Relaxed structures from a DFT study of a Ga vacancy near the interface of HfO2 on GaN(0001)

They can include metastable forms and reference structures, such as a clean host or a free molecule. Learned potentials proposed many of the starting structures, and made any amorphous part.

A periodic cell (Ga74H4Hf36N75O73, charge +1), relaxed in r2SCAN:
262
Lattice="11.4785 0 0 -0.4415 11.47 0 0.3635 -0.1144 23.3649" pbc="T T T"
N 6.713 0.4 0.091
N 8.932 2.58 0.081
N 5.775 3.349 0.094
N 2.564 3.956 0.101
N 4.895 6.356 0.115
N 1.833 7.01 0.127
N 10.247 7.857 0.1
N 0.992 10.235 0.116
N 0.551 1.562 0.182
N 10.962 4.712 0.155
N 6.996 8.614 0.219
N 4.166 9.327 0.222
N 8.003 5.623 0.285
N 9.317 10.901 0.335
N 3.662 0.96 0.357
Ga 4.366 4.546 0.702
Ga 0.553 8.412 0.679
Ga 8.811 9.052 0.716
Ga 2.795 10.576 0.742
Ga 8.475 0.824 0.781
Ga 10.719 2.889 0.796
Ga 7.54 3.77 0.779
Ga 1.253 5.24 0.761
Ga 9.828 6.098 0.826
Ga 5.84 10.061 0.837
Ga 5.386 1.602 0.871
Ga 2.233 2.182 0.866
Ga 6.618 6.842 0.946
Ga 3.557 7.584 0.863
Ga -0.349 11.359 0.977
N 4.43 4.555 2.724
N 1.341 5.277 2.738
N 0.509 8.365 2.709
N 8.878 9.104 2.738
N 2.726 10.651 2.748
N 8.459 0.735 2.758
N 5.371 1.521 2.811
N 2.254 2.229 2.817
N 10.661 2.973 2.784
N 7.565 3.798 2.765
N 9.768 6.083 2.798
N 3.565 7.597 2.813
N 5.825 9.951 2.804
N 6.65 6.833 2.864
N -0.387 11.384 2.882
Ga 1.782 7.052 3.337
Ga 6.702 0.252 3.426
Ga 3.6 0.961 3.39
Ga 0.491 1.718 3.443
Ga 8.886 2.51 3.402
Ga 5.784 3.318 3.389
Ga 2.681 4.026 3.372
Ga 11.071 4.767 3.388
Ga 8.008 5.568 3.436
Ga 4.873 6.311 3.42
Ga 10.224 7.873 3.38
Ga 7.125 8.641 3.415
Ga 4.052 9.403 3.368
Ga 0.982 10.121 3.39
Ga 9.297 10.884 3.406
N 2.686 4.018 5.348
N 1.789 7.01 5.334
N 4.032 9.391 5.346
N 6.684 0.214 5.378
N 3.594 0.972 5.351
N 0.479 1.716 5.393
N 8.871 2.496 5.375
N 5.779 3.307 5.357
N 11.07 4.77 5.376
N 7.998 5.583 5.403
N 4.869 6.351 5.401
N 10.249 7.861 5.395
N 7.131 8.621 5.388
N 0.964 10.133 5.364
N 9.312 10.888 5.371
Ga 3.515 7.631 5.892
Ga 0.558 8.349 5.922
Ga 8.448 0.703 6.012
Ga 5.36 1.501 5.963
Ga 2.253 2.226 5.972
Ga 10.632 2.987 6.022
Ga 7.553 3.783 5.994
Ga 4.437 4.555 5.99
Ga 1.35 5.237 6.008
Ga 9.779 6.072 6.012
Ga 6.647 6.851 6.021
Ga 8.898 9.114 6.033
Ga 5.799 9.894 5.989
Ga 2.723 10.67 5.976
Ga 11.081 11.391 5.976
N 5.368 1.492 7.906
N 2.235 2.243 7.917
N 7.539 3.781 7.947
N 4.359 4.582 7.936
N 3.178 7.657 7.93
N 2.719 10.691 7.937
N 11.089 11.36 7.939
N 8.454 0.67 7.968
N 10.64 2.984 7.989
N 9.819 6.047 7.98
N 6.571 6.851 7.989
N 0.895 8.195 7.959
N 8.945 9.074 7.999
N 5.774 9.862 7.951
Ga 3.608 1.037 8.549
Ga 5.74 3.285 8.542
Ga 2.55 4.077 8.519
N 1.935 7.506 8.45
Ga 6.672 0.204 8.593
Ga 0.498 1.696 8.591
Ga 8.852 2.472 8.584
Ga 11.176 4.771 8.618
Ga 7.969 5.566 8.587
Ga 0.994 10.24 8.623
Ga 4.771 6.327 8.653
Ga 10.225 7.779 8.714
Ga 7.118 8.619 8.652
Ga 4.027 9.495 8.657
Ga 9.338 10.875 8.665
N 6.664 0.181 10.529
N 3.613 0.984 10.458
N 0.53 1.72 10.547
N 8.856 2.457 10.54
N 5.758 3.256 10.458
N 2.697 4.034 10.464
N 7.942 5.572 10.519
N 0.906 10.154 10.517
N 11.092 4.816 10.625
N 4.79 6.364 10.585
N 10.169 7.853 10.624
N 7.085 8.659 10.587
N 3.985 9.374 10.569
N 9.349 10.904 10.617
Ga 7.509 3.76 11.043
Ga 2.328 2.244 11.121
Ga 10.643 2.991 11.063
Ga 6.622 6.875 11.144
Ga 2.677 10.703 11.123
Ga 8.41 0.65 11.183
Ga 5.365 1.484 11.171
Ga 4.461 4.515 11.162
Ga 11.543 -0.042 11.297
Ga 1.43 5.233 11.258
Ga 9.68 6.073 11.297
Ga 3.486 7.642 11.324
Ga 0.41 8.439 11.262
Ga 5.749 9.922 11.3
N 1.68 7.076 11.391
Ga 8.842 9.132 11.363
O 10.605 2.813 12.914
O 7.513 3.643 12.892
H 8.837 9.202 12.907
O 2.5 10.983 12.889
O 5.36 1.268 12.962
O 2.498 2.299 12.992
O 4.834 4.245 12.965
O 6.422 6.882 12.973
O 0.314 0.111 13.138
O 8.312 0.622 13.092
O 2.124 5.104 13.06
O 9.209 6.199 13.055
O 0.486 8.723 13.125
O 5.675 9.934 13.141
O 3.464 7.966 13.211
Hf 1.569 7.047 13.764
Hf 8.83 2.478 13.912
Hf 0.72 1.956 13.994
Hf 6.529 5.094 14.089
Hf 3.907 0.823 14.174
Hf 5.206 8.032 14.246
Hf 3.447 4.396 14.447
Hf 1.228 10.185 14.393
O 11.452 5.996 14.632
Hf 6.893 11.11 14.645
O 4.775 6.053 14.653
O 8.873 4.147 15.029
Hf 9.455 6.226 14.999
O 6.873 9.041 14.985
O 1.868 0.817 15.172
O 1.517 3.402 15.239
O 3.099 10.481 15.204
O 10.454 1.902 15.378
O 2.429 5.976 15.406
O 5.583 0.407 15.548
O 7.754 1.726 15.514
O 4 2.515 15.473
O 1.465 8.289 15.469
O 7.443 6.356 15.568
O 6.005 4.106 15.758
O 11.319 10.192 15.832
O 8.565 10.772 15.884
O 9.709 7.965 16.222
O 4.332 8.417 16.15
Hf 0.716 4.987 16.287
Hf 10.72 0.22 16.689
Hf 6.005 2.241 16.697
Hf 7.87 8.886 16.676
O 9.987 5.278 16.809
Hf 9.365 3.179 16.894
Hf 4.217 10.429 16.871
Hf 2.527 2.242 17.042
Hf 2.976 7.185 16.977
O 6.266 10.199 17.143
Hf 0.011 8.615 17.172
O 2.467 4.383 17.32
O 4.668 5.901 17.306
Hf 6.689 5.498 17.405
O 0.709 6.609 17.513
O 0.841 1.255 17.558
O 7.532 3.479 17.567
O 11.393 3.689 17.645
O 3.548 0.537 17.727
O 6.925 7.534 17.91
O 2.057 8.937 17.864
O 9.802 1.488 18.045
O 4.435 2.853 18.109
O 10.645 10.235 18.207
O 6.117 0.935 18.35
O 8.222 9.602 18.682
Hf 3.838 4.77 18.775
Hf 10.422 5.627 18.832
O 8.442 5.811 18.784
O 4.445 9.864 18.863
O 3.061 6.75 19.062
O 10.415 7.664 19.128
Hf 11.521 2.3 19.193
O 5.88 4.879 19.242
Hf 6.401 10.591 19.171
O 2.129 2.785 19.316
Hf 4.338 1.16 19.62
O 10.054 3.743 19.642
Hf 7.958 7.597 19.705
Hf 2.867 8.954 19.709
Hf 9.659 10.509 19.963
O 11.422 0.594 20.313
O 8.372 0.203 20.442
O 6.466 8.936 20.44
O 2.359 10.739 20.368
O 5.55 2.529 20.696
O 1.319 5.161 20.733
O 5.723 0.08 20.753
O 1.351 7.938 20.84
O 3.887 4.734 20.939
O 9.046 8.77 21.018
Hf 6.151 4.433 21.141
O 10.045 5.92 21.07
O 4.012 7.938 21.123
O 6.913 6.472 21.172
O 2.95 1.512 21.326
O 11.675 2.882 21.296
O 7.927 3.447 21.282
Hf 10.841 7.845 21.287
O 11.167 9.888 21.26
Hf 2.144 3.373 21.389
Hf 2.622 6.464 21.39
Hf 7.095 1.361 21.509
Hf 1.442 -0.033 21.612
Hf 9.979 3.952 21.66
Hf 5.799 8.023 22.034
H 3.992 0.955 22.702
H 8.264 5.748 22.658
H 9.786 10.781 22.688

A periodic cell (Ga74H4Hf36N75O73, charge +1), relaxed in r2SCAN:
262
Lattice="11.4785 0 0 -0.4415 11.47 0 0.3635 -0.1144 23.3649" pbc="T T T"
N 6.717 0.407 0.087
N 8.945 2.591 0.096
N 5.78 3.357 0.088
N 2.57 3.967 0.101
N 4.897 6.364 0.105
N 1.832 7.021 0.111
N 10.246 7.866 0.095
N 0.994 10.246 0.113
N 0.555 1.583 0.213
N 10.975 4.72 0.17
N 6.992 8.624 0.207
N 4.157 9.34 0.227
N 8.005 5.627 0.272
N 9.321 10.913 0.323
N 3.663 0.969 0.36
Ga 4.372 4.555 0.703
Ga 0.553 8.418 0.682
Ga 8.812 9.064 0.707
Ga 8.479 0.834 0.784
Ga 10.724 2.905 0.818
Ga 7.543 3.778 0.781
Ga 1.266 5.259 0.773
Ga 9.827 6.108 0.819
Ga 5.843 10.072 0.822
Ga 2.789 10.591 0.76
Ga 5.39 1.613 0.868
Ga 2.246 2.203 0.877
Ga 6.622 6.847 0.935
Ga 3.551 7.585 0.853
Ga -0.35 11.36 0.975
N 4.436 4.56 2.707
N 1.349 5.308 2.746
N 0.502 8.383 2.694
N 8.87 9.126 2.719
N 8.459 0.75 2.756
N 5.37 1.527 2.804
N 2.258 2.247 2.822
N 10.667 2.995 2.794
N 7.567 3.803 2.758
N 9.764 6.092 2.776
N 6.654 6.844 2.843
N 3.567 7.608 2.793
N 5.814 9.96 2.789
N 2.72 10.659 2.756
N -0.387 11.405 2.878
Ga 6.701 0.258 3.425
Ga 3.6 0.969 3.403
Ga 8.89 2.524 3.413
Ga 5.786 3.324 3.391
Ga 2.689 4.051 3.386
Ga 11.076 4.798 3.399
Ga 8.009 5.577 3.428
Ga 4.876 6.318 3.408
Ga 1.786 7.094 3.375
Ga 10.213 7.883 3.371
Ga 7.121 8.649 3.406
Ga 4.046 9.402 3.386
Ga 0.974 10.125 3.411
Ga 9.297 10.898 3.411
Ga 0.498 1.735 3.459
N 5.789 3.298 5.347
N 2.693 4.056 5.344
N 1.792 7.103 5.344
N 10.194 7.87 5.339
N 4.026 9.397 5.343
N 6.687 0.222 5.371
N 3.586 0.982 5.357
N 0.485 1.75 5.402
N 8.887 2.514 5.377
N 11.072 4.81 5.361
N 7.99 5.582 5.382
N 4.889 6.337 5.353
N 7.112 8.634 5.368
N 0.94 10.15 5.363
N 9.313 10.911 5.369
Ga 8.45 0.724 6.016
Ga 5.359 1.501 5.971
Ga 2.263 2.268 5.986
Ga 10.648 3.037 6.037
Ga 7.557 3.791 5.999
Ga 4.458 4.56 5.991
Ga 1.362 5.325 6.013
Ga 9.76 6.094 6.012
Ga 6.648 6.856 6.01
Ga 3.557 7.614 5.994
Ga 0.477 8.365 6.021
Ga 8.877 9.133 6.024
Ga 5.784 9.905 6.004
Ga 2.705 10.665 5.995
Ga 11.082 11.421 6.002
N 5.371 1.478 7.909
N 2.272 2.254 7.929
N 7.564 3.777 7.947
N 4.473 4.552 7.933
N 1.325 5.158 7.907
N 3.715 7.655 7.883
N 0.333 8.488 7.909
N 2.698 10.667 7.943
N 11.52 -0.023 7.954
N 8.453 0.704 7.966
N 10.651 3.029 8.002
N 9.746 6.085 7.975
N 6.645 6.852 7.97
N 8.861 9.141 7.982
N 5.783 9.903 7.951
Ga 5.786 3.258 8.548
Ga 6.675 0.203 8.6
Ga 3.614 0.983 8.552
Ga 0.524 1.747 8.61
Ga 8.875 2.488 8.593
Ga 2.72 4.054 8.579
Ga 7.977 5.568 8.594
Ga 4.848 6.328 8.631
Ga 7.09 8.636 8.647
Ga 4.003 9.38 8.623
Ga 0.935 10.152 8.597
Ga 11.087 4.856 8.668
Ga 10.185 7.849 8.675
Ga 9.34 10.909 8.656
N 6.677 0.182 10.535
N 3.628 0.981 10.466
N 5.783 3.24 10.468
N 2.744 4.019 10.504
N 7.944 5.569 10.53
N 0.906 10.175 10.519
N 0.548 1.748 10.569
N 8.872 2.462 10.551
N 4.825 6.345 10.587
N 10.139 7.866 10.616
N 7.077 8.66 10.587
N 3.989 9.382 10.567
N 9.356 10.917 10.612
N 11.073 4.833 10.655
Ga 2.355 2.242 11.143
Ga 10.651 3.008 11.083
Ga 7.524 3.762 11.054
Ga 2.677 10.696 11.105
Ga 8.419 0.654 11.183
Ga 5.377 1.476 11.178
Ga 4.499 4.514 11.171
Ga 1.439 5.235 11.212
Ga 6.628 6.875 11.151
Ga 0.405 8.445 11.205
Ga 11.557 -0.031 11.284
Ga 9.671 6.098 11.306
N 1.69 7.08 11.285
Ga 3.499 7.637 11.266
Ga 5.736 9.924 11.289
Ga 8.837 9.144 11.359
O 10.609 2.813 12.934
O 7.52 3.647 12.908
H 8.802 9.242 12.904
O 2.504 11.001 12.881
O 5.38 1.262 12.975
O 2.521 2.317 13.021
O 4.848 4.231 12.979
O 2.109 5.116 13.035
O 6.421 6.882 12.987
O 0.321 0.113 13.138
O 8.318 0.619 13.093
O 9.193 6.212 13.067
O 0.502 8.713 13.088
O 5.665 9.936 13.139
O 3.453 7.939 13.183
Hf 1.567 7.048 13.736
Hf 8.832 2.473 13.912
Hf 0.725 1.948 13.995
Hf 6.521 5.095 14.096
Hf 3.915 0.818 14.174
Hf 5.19 8.028 14.226
Hf 3.421 4.381 14.415
Hf 1.229 10.183 14.36
O 11.451 5.993 14.633
Hf 6.886 11.102 14.626
O 4.763 6.039 14.654
O 8.897 4.136 15.042
Hf 9.456 6.218 14.999
O 6.86 9.034 14.978
O 1.882 0.821 15.179
O 1.515 3.402 15.245
O 3.097 10.464 15.19
O 10.459 1.887 15.385
O 2.421 5.97 15.393
O 1.451 8.283 15.447
O 7.751 1.717 15.512
O 4.012 2.518 15.472
O 5.582 0.392 15.556
O 7.449 6.353 15.58
O 6.033 4.105 15.78
O 11.324 10.198 15.809
O 8.56 10.762 15.884
O 4.33 8.397 16.14
O 9.715 7.965 16.218
Hf 0.715 4.99 16.286
Hf 10.716 0.209 16.683
Hf 6.017 2.232 16.691
Hf 7.865 8.873 16.66
O 9.99 5.28 16.824
Hf 9.378 3.171 16.895
Hf 4.206 10.405 16.861
Hf 2.533 2.236 17.027
Hf 2.99 7.156 16.97
Hf 0.026 8.615 17.131
O 6.257 10.176 17.147
O 2.469 4.388 17.325
O 4.679 5.895 17.315
Hf 6.706 5.48 17.41
O 0.716 6.613 17.517
O 0.848 1.251 17.557
O 7.551 3.461 17.581
O 3.553 0.528 17.718
O 11.396 3.687 17.651
O 2.087 8.928 17.838
O 6.942 7.519 17.912
O 9.814 1.475 18.051
O 4.436 2.84 18.109
O 10.667 10.217 18.198
O 6.128 0.933 18.359
O 8.234 9.596 18.67
Hf 3.849 4.752 18.774
Hf 10.427 5.612 18.838
O 8.445 5.782 18.804
O 4.445 9.867 18.866
O 3.072 6.742 19.075
O 10.379 7.642 19.144
Hf 11.535 2.287 19.191
O 5.887 4.858 19.244
Hf 6.408 10.579 19.161
O 2.137 2.784 19.324
Hf 4.348 1.145 19.605
O 10.075 3.728 19.659
Hf 7.982 7.59 19.692
Hf 2.87 8.945 19.693
Hf 9.668 10.498 19.95
O 11.426 0.586 20.313
O 2.353 10.733 20.345
O 8.379 0.19 20.436
O 6.476 8.923 20.425
O 5.55 2.517 20.698
O 1.311 5.15 20.745
O 5.726 0.065 20.752
O 1.348 7.929 20.819
O 3.89 4.729 20.938
O 9.049 8.775 21.024
Hf 6.162 4.416 21.14
O 10.052 5.905 21.091
O 4.009 7.957 21.137
O 6.919 6.465 21.166
O 11.178 9.878 21.249
O 2.949 1.498 21.333
O 11.689 2.861 21.322
O 7.938 3.427 21.284
Hf 10.84 7.839 21.284
Hf 2.157 3.369 21.389
Hf 2.624 6.46 21.372
Hf 7.098 1.343 21.496
Hf 1.453 -0.048 21.596
Hf 9.988 3.941 21.667
Hf 5.814 8.009 22.015
H 8.268 5.745 22.643
H 3.987 0.956 22.704
H 9.788 10.798 22.676

A periodic cell (Ga74H4Hf36N75O73, charge +1), relaxed in r2SCAN:
262
Lattice="11.4785 0 0 -0.4415 11.47 0 0.3635 -0.1144 23.3649" pbc="T T T"
N 6.711 0.416 0.085
N 8.94 2.607 0.083
N 5.772 3.373 0.085
N 2.565 3.985 0.107
N 10.979 4.731 0.148
N 4.894 6.381 0.12
N 1.834 7.031 0.115
N 10.247 7.878 0.085
N 0.997 10.26 0.1
N 0.561 1.605 0.189
N 6.99 8.636 0.206
N 4.155 9.347 0.234
N 7.996 5.638 0.261
N 9.322 10.934 0.306
N 3.662 0.982 0.36
Ga 4.368 4.57 0.711
Ga 0.557 8.433 0.672
Ga 8.811 9.084 0.687
Ga 8.475 0.851 0.773
Ga 10.723 2.92 0.802
Ga 7.537 3.79 0.777
Ga 1.262 5.276 0.783
Ga 9.822 6.112 0.792
Ga 5.839 10.081 0.831
Ga 2.79 10.604 0.76
Ga 5.386 1.627 0.867
Ga 2.245 2.216 0.879
Ga 6.623 6.862 0.945
Ga 3.545 7.597 0.871
Ga -0.345 11.389 0.957
N 8.453 0.766 2.742
N 4.437 4.574 2.713
N 9.757 6.085 2.745
N 0.505 8.4 2.679
N 8.869 9.146 2.698
N 5.368 1.535 2.804
N 2.264 2.266 2.821
N 10.664 3.011 2.78
N 7.561 3.812 2.755
N 1.347 5.33 2.756
N 3.558 7.618 2.813
N 5.815 9.964 2.803
N 2.721 10.67 2.756
N 6.657 6.861 2.857
N -0.382 11.43 2.855
Ga 10.209 7.88 3.303
Ga 6.701 0.27 3.421
Ga 3.597 0.982 3.404
Ga 0.499 1.76 3.444
Ga 8.891 2.535 3.404
Ga 5.782 3.331 3.391
Ga 2.687 4.071 3.391
Ga 11.074 4.809 3.394
Ga 8.008 5.581 3.422
Ga 4.874 6.332 3.417
Ga 1.773 7.117 3.398
Ga 7.134 8.666 3.411
Ga 4.042 9.411 3.395
Ga 0.965 10.148 3.396
Ga 9.305 10.924 3.377
N 10.183 7.832 5.245
N 5.786 3.294 5.349
N 2.696 4.082 5.348
N 0.924 10.173 5.349
N 9.333 10.942 5.329
N 6.691 0.223 5.371
N 3.582 0.984 5.361
N 0.496 1.788 5.381
N 8.891 2.516 5.373
N 11.075 4.82 5.36
N 7.988 5.575 5.383
N 4.891 6.353 5.363
N 1.759 7.142 5.391
N 7.152 8.65 5.409
N 4.028 9.401 5.356
Ga 8.96 9.144 5.931
Ga 11.533 0.006 5.989
Ga 8.457 0.72 6
Ga 5.356 1.496 5.969
Ga 2.269 2.289 5.981
Ga 10.65 3.05 6.031
Ga 7.554 3.781 5.992
Ga 4.463 4.568 5.986
Ga 1.358 5.343 6.028
Ga 9.757 6.091 5.992
Ga 6.658 6.857 5.997
Ga 3.548 7.617 6.014
Ga 0.392 8.406 5.957
Ga 5.791 9.908 5.994
Ga 2.689 10.664 5.983
N 11.233 8.8 7.798
N 9.614 9.212 7.802
N 11.555 0.134 7.938
N 5.365 1.445 7.911
N 2.298 2.277 7.925
N 7.554 3.739 7.945
N 4.484 4.541 7.931
N 1.334 5.178 7.929
N 3.688 7.633 7.903
N 2.635 10.633 7.938
N 8.465 0.66 7.959
N 10.644 3.05 8.001
N 9.733 6.023 7.974
N 6.665 6.819 7.97
N 5.767 9.899 7.952
Ga 3.594 0.968 8.541
Ga 5.775 3.231 8.545
Ga 6.685 0.194 8.607
Ga 0.548 1.83 8.615
Ga 8.881 2.464 8.586
Ga 2.728 4.064 8.58
Ga 7.966 5.513 8.604
Ga 4.813 6.305 8.628
Ga 3.928 9.365 8.627
Ga 0.834 10.253 8.583
Ga 9.44 10.986 8.648
Ga 11.096 4.827 8.68
Ga 6.791 8.537 8.74
Ga 10.136 7.646 8.839
N 6.678 0.165 10.541
N 3.615 0.959 10.457
N 8.873 2.436 10.548
N 5.776 3.22 10.466
N 2.747 4.01 10.51
N 7.944 5.536 10.542
N 0.883 10.153 10.503
N 0.55 1.748 10.581
N 4.829 6.331 10.588
N 7.07 8.639 10.595
N 3.981 9.369 10.572
N 9.359 10.9 10.603
N 11.071 4.817 10.68
N 10.125 7.813 10.712
Ga 2.359 2.232 11.145
Ga 10.646 2.99 11.097
Ga 7.516 3.722 11.06
Ga 2.658 10.679 11.101
Ga 8.418 0.637 11.194
Ga 5.364 1.458 11.167
Ga 4.501 4.497 11.181
Ga 1.445 5.219 11.232
Ga 6.63 6.828 11.175
Ga 0.413 8.431 11.229
Ga 11.559 -0.034 11.293
N 1.689 7.066 11.278
Ga 3.499 7.618 11.273
Ga 5.709 9.932 11.314
Ga 9.656 6.029 11.378
Ga 8.835 9.145 11.366
O 10.599 2.805 12.948
O 7.521 3.616 12.912
H 8.755 9.238 12.906
O 2.49 10.977 12.879
O 5.36 1.247 12.961
O 2.521 2.29 13.021
O 4.867 4.231 12.986
O 2.132 5.105 13.048
O 6.424 6.879 12.995
O 0.309 0.1 13.142
O 8.314 0.604 13.107
O 9.12 6.146 13.113
O 0.5 8.697 13.1
O 3.455 7.921 13.186
O 5.661 9.921 13.152
Hf 1.574 7.031 13.75
Hf 8.83 2.455 13.936
Hf 0.725 1.94 13.997
Hf 6.557 5.088 14.104
Hf 3.905 0.807 14.166
Hf 5.186 8.016 14.242
Hf 3.455 4.381 14.436
Hf 1.227 10.167 14.377
O 11.444 5.977 14.625
O 4.784 6.036 14.666
Hf 6.894 11.086 14.659
Hf 9.456 6.203 15.039
O 6.865 9.016 14.982
O 8.858 4.123 15.064
O 1.867 0.802 15.182
O 1.523 3.387 15.241
O 3.095 10.456 15.192
O 10.458 1.882 15.394
O 2.427 5.959 15.399
O 5.577 0.39 15.55
O 7.756 1.697 15.54
O 4.008 2.503 15.476
O 1.459 8.267 15.454
O 7.449 6.357 15.607
O 6.023 4.095 15.774
O 11.321 10.173 15.823
O 8.57 10.739 15.889
O 9.712 7.948 16.236
O 4.325 8.394 16.15
Hf 0.718 4.968 16.282
Hf 10.724 0.199 16.686
Hf 6.003 2.224 16.698
Hf 7.857 8.847 16.671
O 9.996 5.256 16.827
Hf 9.362 3.154 16.92
Hf 4.209 10.408 16.861
Hf 2.526 2.227 17.033
Hf 2.982 7.153 16.979
O 6.265 10.184 17.13
Hf 0.021 8.602 17.163
O 2.466 4.373 17.323
O 4.664 5.879 17.318
Hf 6.686 5.476 17.422
O 0.715 6.592 17.512
O 0.849 1.232 17.569
O 7.53 3.456 17.593
O 11.406 3.662 17.64
O 3.548 0.519 17.72
O 6.908 7.519 17.931
O 2.067 8.917 17.853
O 9.808 1.457 18.056
O 4.428 2.832 18.113
O 10.661 10.217 18.206
O 6.115 0.92 18.356
O 8.227 9.583 18.672
Hf 3.832 4.742 18.786
Hf 10.433 5.619 18.836
O 8.448 5.802 18.787
O 4.451 9.841 18.853
O 3.068 6.737 19.078
O 10.421 7.651 19.129
Hf 11.529 2.285 19.193
Hf 6.403 10.571 19.158
O 2.129 2.786 19.33
O 5.873 4.857 19.254
Hf 4.331 1.138 19.615
O 10.052 3.728 19.631
Hf 7.961 7.585 19.707
Hf 2.87 8.943 19.699
Hf 9.664 10.496 19.951
O 11.419 0.587 20.323
O 2.369 10.745 20.336
O 8.37 0.184 20.431
O 6.472 8.927 20.439
O 5.718 0.055 20.747
O 5.54 2.509 20.701
O 1.316 5.156 20.739
O 1.358 7.932 20.831
O 3.885 4.72 20.949
O 9.052 8.766 21.015
O 10.044 5.91 21.068
O 4.009 7.954 21.137
Hf 6.144 4.408 21.152
O 6.907 6.462 21.174
O 11.184 9.875 21.236
O 2.942 1.506 21.332
O 11.662 2.876 21.299
O 7.924 3.422 21.272
Hf 10.849 7.84 21.278
Hf 2.132 3.369 21.408
Hf 2.63 6.457 21.384
Hf 7.089 1.336 21.491
Hf 1.457 -0.049 21.593
Hf 9.966 3.944 21.649
Hf 5.803 8.015 22.03
H 8.237 5.758 22.635
H 3.981 0.971 22.705
H 9.785 10.831 22.659
